Computed values

amorphous InGaZnO4 of low density (4.75 g/cm³), In atom (with a share of the trapped electrons; neighbours O at 2.12, 2.17 and 2.22 Å; H at 2.22 Å; nearest metal In at 2.92 Å; 1.65 Å from the defect) at an O vacancy holding one H (charge -1; as H on metal; the missing O was bonded to 3 In; nearest metals In at 1.7 Å, In at 1.7 Å, In at 2.2 Å, Zn at 3.1 Å and Zn at 3.3 Å)
functional: r²SCAN ΔSCF
remark: not checked against measurements; a learned potential made the glass; it may ionize in a larger cell; metals trap two of the electrons, and in HSE06 such forms are almost never as stable as charge +1; without the cell's charged background, about 0.2 eV higher per unit of positive charge
core-level In 3d binding-energy shift (relative to its element's mean in the defect-free film): -0.77 eV

a-InZnO (In:Zn = 2:1), metal with a share of the trapped electrons at interstitial H (charge -1; with two electrons trapped on metals)
functional: r²SCAN ΔSCF
remark: not checked against measurements; a learned potential made the glass; without the cell's charged background, about 0.2 eV higher per unit of positive charge; most sites may ionize in a larger cell; some sites aren't minima in HSE06; most sites include a lasting rearrangement of the glass; most sites are probably less stable than at charge +1
core-level In 3d binding-energy shift (relative to its element's mean in the defect-free film, mean over 49 sites where that is In): -0.35 eV
core-level In 3d binding-energy shift (relative to its element's mean in the defect-free film, lowest of 49 sites where that is In): -1.08 eV
core-level In 3d binding-energy shift (relative to its element's mean in the defect-free film, highest of 49 sites where that is In): 0.17 eV
core-level In 3d binding-energy shift (relative to its element's mean in the defect-free film, mean over the 10 sites where it's bonded to 3 O): -0.21 eV
core-level In 3d binding-energy shift (relative to its element's mean in the defect-free film, mean over the 32 sites where it's bonded to 4 O): -0.37 eV
core-level In 3d binding-energy shift (relative to its element's mean in the defect-free film, mean over the 7 sites where it's bonded to 5 O): -0.46 eV

a-InGaO (In:Ga = 2:1), In atom (neighbours O at 2.10, 2.11, 2.17, 2.43, 2.44 and 2.55 Å; H at 1.96 Å; nearest metal Ga at 3.20 Å; 1.96 Å from the defect) at interstitial H (charge -1; as H on metal; nearest metals In at 2.0 Å, In at 2.0 Å, Ga at 3.0 Å, Ga at 3.2 Å and In at 3.5 Å)
functional: LAK ΔSCF on r²SCAN geometries
remark: not checked against measurements; a learned potential made the glass; usually not the lowest form at this charge; includes a lasting rearrangement of the glass; without the cell's charged background, about 0.2 eV higher per unit of positive charge
core-level In 3d binding-energy shift (relative to its element's mean in the defect-free film): -0.15 eV

In-Ga-Zn oxide (amorphous, 10:1:1 metal atomic ratio), In atom (neighbours O at 2.05, 2.05, 2.23, 2.28, 2.38 and 2.40 Å; nearest metal Ga at 3.10 Å), undefected host, quenched structure no. 7
functional: r²SCAN ΔSCF
remark: not checked against measurements; a learned potential made the glass
core-level In 3d binding-energy shift (relative to its element's mean in the defect-free film): 0.20 eV

zinc-blende InP, Ta dopant on an In site ($\mathrm{Ta_{In}}$), charge +2, atom: In with 4 P at 2.54 to 2.66 Å, 4.2 Å from the defect
functional: HSE06 ΔSCF on r²SCAN geometries
remark: such values missed their lab check, which had only other elements; one k-point can split like atoms by about 0.3 eV
core-level In 3d binding-energy shift (relative to the perfect crystal): 0.56 eV

In-Ga-Zn oxide (amorphous, 3:1:2 metal atomic ratio), In atom (with a share of the trapped electrons; neighbours O at 2.20, 2.26, 2.28, 2.40 and 2.59 Å; nearest metal In at 2.90 Å; 2.02 Å from the defect) at an O vacancy (charge 0; the missing O was bonded to 4 In; nearest metals In at 2.0 Å, In at 2.1 Å, In at 2.2 Å, In at 2.6 Å and Ga at 3.5 Å)
functional: LAK ΔSCF on r²SCAN geometries
remark: not checked against measurements; a learned potential made the glass; includes a lasting rearrangement of the glass
core-level In 3d binding-energy shift (relative to its element's mean in the defect-free film): -0.16 eV

a-InZnO (In:Zn = 1:2), In atom (with a share of the trapped electrons; neighbours O at 2.17, 2.20, 2.26 and 2.29 Å; nearest metal Zn at 2.76 Å; 2.33 Å from the defect) at an O vacancy holding one H (charge -1; as H on metal; the missing O was bonded to 2 In and 2 Zn; nearest metals Zn at 1.9 Å, In at 2.1 Å, In at 2.3 Å, Zn at 2.7 Å and Zn at 3.2 Å)
functional: LAK ΔSCF on r²SCAN geometries
remark: not checked against measurements; a learned potential made the glass; it may ionize in a larger cell; metals trap two of the electrons, and in HSE06 such forms are almost never as stable as charge +1; without the cell's charged background, about 0.2 eV higher per unit of positive charge
core-level In 3d binding-energy shift (relative to its element's mean in the defect-free film): -0.61 eV